adsorbate-free Cu (111) facet, Si atom (in SiH; bonded to H, and to 4 Cu of the surface) of the adsorbed product of the step SiH2* → SiH* + H* (earlier: SiH4 dissociates at its bond to H, then the fragment gives H to the face), θ = 1.14 nm⁻² by r2SCAN on r2SCAN+rVV10 geometries (remark: the product may have lower forms) → Bader charge of Si (ground state) 0.92 e, Bader charge of Si (with the core hole, counting its charge) -0.03 e, adsorbate's gain of Bader electrons with the core hole (which overstates the charge transfer) 1.60
monoclinic ZrO2 (P21/c), Si on Zr's site next to Ta on Zr's site, charge -1, atom: Si with 3 O at 1.74 to 1.79 Å, part of the defect by r²SCAN → Bader charge of Si (ground state) 1.94 e
clean (101)-oriented anatase-type TiO2 surface, Si atom (bonded to H and 3 C) of intact adsorbed SiHMe3, θ = 0.86 nm⁻² by r2SCAN on r2SCAN+rVV10 geometries → Bader charge of Si (ground state) 2.77 e, Bader charge of Si (with the core hole, counting its charge) 1.79 e, adsorbate's gain of Bader electrons with the core hole (which overstates the charge transfer) 0.10
zircon-type hafnium silicate, F_O–Si_Hf, charge -1, atom: Si with 3 O at 1.83 to 1.96 Å, part of the defect by r²SCAN → Bader charge of Si (ground state) 1.77 e, change in the Bader charge of Si (from the perfect crystal) -1.42 e
bare hexagonal La2O3(0001), Si atom (bonded to 2 C and 2 N, and to O of the surface) of intact adsorbed SiMe2(NMe2)2, coverage 0.83 per nm² by r2SCAN on r2SCAN+rVV10 geometries (remark: a little less sure, as it converged slowly) → Bader charge of Si (with the core hole, counting its charge) 2.33 e, adsorbate's gain of Bader electrons with the core hole (which overstates the charge transfer) 0.30
alpha-alumina, C_Al–Si_Al, charge 0, atom: Si with 6 O at 1.76 to 1.87 Å, part of the defect by r²SCAN → Bader charge of Si (ground state) 3.22 e
bare TiSi2 (001) substrate (C54 phase), surface Si atom (bonded to 3 Ti, and to O of the adsorbate; 0.1 Å above the adsorbate-free surface's top heavy atom) beside reacted SO2 (split into 2 × O (on Si and Ti) and S (on Si and Ti)), θ = 0.64 nm⁻² by r2SCAN on r2SCAN+rVV10 geometries (remark: the thin slab distorts; the surface is metastable, as it has a lower form; other products may be lower) → Bader charge of Si (ground state) 0.52 e, Bader charge of Si (with the core hole, counting its charge) 0.08 e
4H-SiC (P63mc), Ge on Si's site next to a vacancy of C, 4H polytype, charge -2, on the C site with 4 Si at 1.89 Å and the Si site with 4 C at 1.89 to 1.90 Å by r²SCAN → Bader charge of Si (one atom 1.8 Å from the defect's centre) 1.83 e, Bader charge of Si (mean over 2 atoms 2.4 Å from the defect's centre) 1.69 e, Bader charge of C (mean over 3 atoms 2.5 Å from the defect's centre) -2.50 e, Bader charge of Si (one atom 3.0 Å from the defect's centre) 2.77 e, Bader charge of C (mean over 2 atoms 3.1 Å from the defect's centre) -2.67 e, Bader charge of C (mean over 2 atoms 3.2 Å from the defect's centre) -2.71 e
α-cristobalite SiO2(101) surface with 2.4 OSi(CH3)3 and 2.4 OH groups per nm², Si atom (in a molecule with no bond to the surface; bonded to 3 O and C) of intact adsorbed Si(nPr)(OMe)3, θ = 0.61 nm⁻² by r2SCAN on r2SCAN+rVV10 geometries (remark: one of several forms of this termination) → Bader charge of Si (ground state) 3.09 e, Bader charge of Si (with the core hole, counting its charge) 2.92 e, adsorbate's gain of Bader electrons with the core hole (which overstates the charge transfer) 0.07
beta-silicon nitride, Hf_Si–P_Si, charge state +1 by r²SCAN → Bader charge of Si (mean over 2 atoms 3.2 Å from the defect's centre) 3.08 e, Bader charge of N (one atom 3.3 Å from the defect's centre) -2.30 e, Bader charge of Si (one atom 3.4 Å from the defect's centre) 3.09 e, Bader charge of Si (mean over 2 atoms 4.2 Å from the defect's centre) 3.09 e
zirconium carbide (Fm-3m, no. 225), Si interstitial migration by r²SCAN → Bader charge of Si (in the lowest state) 2.38 e, magnetic moment of Si (in the lowest state) 0 μB, relaxation volume (in the lowest state) 16.7 Å³, shortest Si-C distance (in the lowest state) 1.91 Å, shortest Si-Zr distance (in the lowest state) 2.40 Å
Si(100)-(2×1), with one NH2 and one H on each dimer, and every NH2 on the same side of the row, surface Si atom (bonded to 3 Si, and to F of the adsorbate; 2.8 Å below the adsorbate-free surface's top heavy atom) beside reacted NF3 (split into N (on Si) and 3 × F (on Si)), coverage 0.85 per nm² by r2SCAN on r2SCAN+rVV10 geometries (remark: other products may be lower) → Bader charge of Si (ground state) 0.80 e, Bader charge of Si (with the core hole, counting its charge) -0.26 e
monoclinic HfO2 (P21/c), Si on Hf's site next to Sr on Hf's site, charge -2, atom: Si with 4 O at 1.62 to 1.71 Å, part of the defect by r²SCAN → Bader charge of Si (ground state) 3.16 e
clean (10-10) surface of wurtzite ZnO, Si atom (in Cl3Si; bonded to 3 Cl, and to Zn of the surface) of the adsorbed product of the step SiCl3* → SiCl2* + Cl* (earlier: Si2Cl6 dissociates at its bond to SiCl3; SiCl3 = trichlorosilyl), θ = 0.75 nm⁻² by r2SCAN on r2SCAN+rVV10 geometries (remark: the product may have lower forms) → Bader charge of Si (ground state) 1.91 e, Bader charge of Si (with the core hole, counting its charge) 1.45 e, adsorbate's gain of Bader electrons with the core hole (which overstates the charge transfer) 0.44
additional silicon atom in the amorphous Ru50Zr50 matrix, largest-void insertion with ionic relaxation, mean of the per-site values by r²SCAN (remark: a learned potential made the glass) → Bader charge of Si (at rest) -0.83 e, Bader volume of Si (at rest) 18.3 Å³, magnetic moment of Si (at rest) 0 μB, distance from Si to its nearest atom (at rest) 2.40 Å
clean (110) surface of InP, Si atom (bonded to N and 3 C; one of 2 alike) of intact adsorbed SiMe3(NHSiMe3), θ = 0.68 nm⁻² by r2SCAN on r2SCAN+rVV10 geometries → Bader charge of Si (ground state) 2.84 e, Bader charge of Si (with the core hole, counting its charge) 2.02 e, adsorbate's gain of Bader electrons with the core hole (which overstates the charge transfer) 0.16
C-type yttrium oxide, F_O–Si_Y, charge +2, on the Y site with 6 O at 2.25 to 2.33 Å, atom: Si with 4 O at 1.68 to 1.69 Å, part of the defect by r²SCAN → Bader charge of Si (ground state) 3.16 e
Mo(110)/a-Al2O3/Mo(110) MIM structure with 6.2 added oxygen atoms per nm², added Si atom (bonded to 8 Mo at 2.50 to 2.96 Å; 0.3 Å into the electrode from the electrode's outer plane) at Si on Mo's site (0.3 Å into the electrode from the electrode's outer plane) in a stack by r²SCAN (remark: one small model of the interface; the stack has a lower, rebuilt form) → Bader charge of Si (ground state) -0.35 e
adsorbate-free Ir (111) facet, Si atom (bonded to 3 H, and to Ir of the surface) of intact adsorbed SiH3, θ = 0.98 nm⁻² by r2SCAN on r2SCAN+rVV10 geometries (remark: at best metastable, as a reacted form is lower) → Bader charge of Si (ground state) 2.37 e, Bader charge of Si (with the core hole, counting its charge) 1.25 e, adsorbate's gain of Bader electrons with the core hole (which overstates the charge transfer) 1.08
ordered Hf0.5Zr0.5O2 (Pc, no. 7), N_O–Si_Hf, polar orthorhombic phase, Hf and Zr in alternate (001) planes, charge +3, on the O site with 2 Hf at 2.04 to 2.13 Å and 1 Zr at 2.17 Å, atom: Si with 4 O at 1.69 to 1.80 Å and 1 N at 1.81 Å, part of the defect by r²SCAN → Bader charge of Si (ground state) 3.16 e